When interstitial O next to interstitial O in HfO2 (Pca21) (charge +1, spin 1/2, about C1 symmetry, nucleus: O with 1 O at 1.43 Å and 2 Hf at 2.07 to 2.11 Å, part of the defect, 2.54 Å from the atom with the most spin) is calculated with PBEsol on HSE06 geometries (remark: this charge is never the stable one; the electron may be partly the host's own), the isotropic ¹⁷O hyperfine coupling a is -1.99 MHz, the axial ¹⁷O hyperfine coupling b (A∥ = a + 2b) is -11.4 MHz, the quadrupole coupling eQVzz/h of ¹⁷O is -16.6 MHz and the net spin on the atom (in its Voronoi cell) is 0.062 electrons. When Zr_Al-F_O in α-alumina (R-3c) (charge +1, spin 1/2, about C1 symmetry, nucleus: O with 3 Al at 1.83 to 1.99 Å and 1 Zr at 2.16 Å, 2.16 Å from the atom with the most spin) is calculated with DFT-HSE06, the isotropic ¹⁷O hyperfine coupling a is -2.61 MHz, the axial ¹⁷O hyperfine coupling b (A∥ = a + 2b) is -5.32 MHz, the quadrupole coupling eQVzz/h of ¹⁷O is 2.66 MHz, the field-gradient asymmetry η is 0.43, the net spin on the atom (in its Voronoi cell) is 0.052 electrons and the net p spin on the atom (in its PAW sphere) is 0.013 electrons.